DFT results

Si(100) 2×1 with both atoms of every dimer bearing one Br, etch step (*Si)2(*SiBr)SiBr + Cl(g) → (*Si)2SiBrCl + *SiBr• (Cl• breaking the Si-Si dimer bond), 1.18 nm² supercell; RPBE//r²SCAN+rVV10 (remark: not checked against measurements; without the halogen atom's spin-orbit coupling); adsorption energy before reaction (negative if bound) -0.29 eV; reaction energy (from the separated reactants to the product) -0.25 eV; reaction energy (from the separated reactants to the product, at the best site found) -0.43 eV
aminated m-HfO₂(001) with 3.8 bridging NH₂/nm² and 3.8 bridging OH/nm², surface Hf atom (bonded to 5 O and N, and to F of the adsorbate; 1.3 Å below the adsorbate-free surface's top heavy atom) beside intact adsorbed SiF4, θ = 0.95 nm⁻²; PBEsol ΔSCF on r²SCAN+rVV10 geometries (remark: its lab check passed, but had no case like this; the surface is metastable, as it has a lower form; less sure for a transition metal in a compound); core-level Hf 4f7/2 binding-energy shift (relative to the substrate's own line) 0.19 eV
bare β-Ga2O3(010), reaction Ga(OiPr)3* + 3 H* (on O) → Ga vacancy holding 3 H + Ga(OiPr)3(g) at a top Ga atom (originally bonded to 3 O), 1.37 nm² cell; HSE06-D3(BJ)//r²SCAN+rVV10 (remark: not checked against measurements; the surface is metastable, as it has a lower form); desorption energy of the etch product 4.98 eV
one S atom on isolated graphene with one C6 ring removed and the dangling bonds of its 6 rim carbons each saturated by one F; r²SCAN+rVV10 (remark: r2SCAN+rVV10 missed the one such barrier measured); energy relative to the free atom (at the transition state for passing through) 0.81 eV; energy relative to an adatom on the pristine sheet (at the transition state for passing through) 1.38 eV
HfZrO₄ [No. 7], Sc_Hf–Sc_Hf center, ordered alloy, lowest-energy configuration for each charge state; r2SCAN (remark: the pair may not be bound; not checked against measurements); relaxation volume (charge -2, Fermi level at the valence band top) 2.4 Å³; relaxation volume (charge -2, Fermi level at the conduction band bottom) -1.8 Å³; slope of the formation energy with tensile biaxial strain in the (001) plane (charge -2, Fermi level at the valence band top) -13 meV/%; slope of the formation energy with tensile strain under uniaxial stress along [100] (charge -2, Fermi level at the valence band top) 41 meV/%
amorphous Ga-Zn-O with Ga:Zn = 1:1, O atom (bonded to 2 Ga and 2 Zn; 3.71 Å from the defect) at an O vacancy holding two H (charge +2; as one H on metal and a hydroxyl; the missing O was bonded to 2 Ga and 1 Zn; nearest metals Zn at 1.7 Å, Ga at 1.8 Å, Ga at 3.0 Å, Ga at 3.1 Å and Ga at 3.6 Å); HSE06 on r²SCAN geometries (remark: such values missed their lab check; a learned potential made the glass; includes a lasting rearrangement of the glass); quadrupole coupling C_Q of ¹⁷O 2.93 MHz
amorphous Ga-Zn-O with Ga:Zn = 1:5, O atom (neighbours Ga at 1.85 Å (which has 4 O), Zn at 1.93 Å (4 O), Zn at 1.96 Å (4 O); 3.1 Å from the defect) at an O vacancy (charge 0; the missing O was bonded to 4 Zn; nearest metals Zn at 1.6 Å, Zn at 1.7 Å, Zn at 1.9 Å, Zn at 2.4 Å and Zn at 3.1 Å), spectrum broadened by 1 eV, photon energies calibrated using the experimental ZnO peak; LAK with a full core hole on r²SCAN geometries (remark: such values missed their lab check; a learned potential made the glass); onset of the O K-edge absorption (where the cross-section reaches 0.25 Mb) 532.14 eV; centroid of the O K-edge absorption (over 528 to 548 eV) 538.51 eV; peak energy of the O K-edge absorption (1st of 2 peaks) 534.6 eV; peak energy of the O K-edge absorption (2nd of 2 peaks) 545.6 eV
Si₂CN₄ [No. 41], point defect Cd_Si; HSE06; distance from the Cd atom to its nearest neighbour, N (charge -4) 2.12 Å; displacement of the Cd atom from the lattice site (charge -4) 0.47 Å